Computed values

[r²SCAN on HSE06 geometries] diamond-cubic Ge (Fd-3m), vacancy of Ge next to interstitial F, at the measured lattice, charge -1, spin 1, about Cs symmetry, nucleus: Ge with 4 Ge at 2.45 to 2.50 Å, 2.5 Å from the atom with the most spin, mean of 2 alike (remark: the ground state is unsure; probably depends on the cell's size; the isotropic part lacks core polarization): isotropic ⁷³Ge hyperfine constant = -9.59 MHz, anisotropic ⁷³Ge hyperfine coupling constant b (A∥ = a + 2b) = -0.83 MHz